DFT results

Within PBEsol+DMFT, Fe3Ga (#71) (+1% [010] uniaxial strain) is found to have a calculated energy gap of 0.0 eV.
Within DFT-r2SCAN, In3Ga2P2Sb3 (#160) is found to have a calculated energy gap of 0.0 eV.
CdHgZn3Te5 (R3m) was studied in DFT-r2SCAN, where its calculated energy gap equals 0.8 eV.
Mg4Pd3In (#123) was studied in SCAN+rVV10, where its calculated energy gap equals 0.0 eV.